Simulation summary

Experiment gives unstrained TiO2 (anatase, I41/amd) a hole mass of 0.8 m_e (298 K). Calculations on brookite TiO2 ((001)-plane biaxial strain: +0.5%) with PBE yield a mh* (harmonic average over directions) of 1.493 m_e.

With GFN1-xTB (tight binding), we obtain for TaSi5C6 [P3m1] a D(E) averaged from about 0.4 eV below to about 0.4 eV above EF of 0.228 states/eV per atom, a shear modulus (VRH average) of 102.0 GPa, a Young's modulus (Voigt–Reuss–Hill average) of 259.2 GPa, a C11 of 350.5 GPa, a C12 of 124.0 GPa and a C13 of 87.74 GPa.

Calculations on CaSrSn2Se6 [Imm2] with AM05 yield a ΔEf of -0.91 eV per atom.

Calculations on SiSn [Pmma] ((001)-plane biaxial strain: -1.5%) with PBE yield a minimum optical phonon frequency ω_min at the Γ point (imaginary modes negative) of 53.57 1/cm.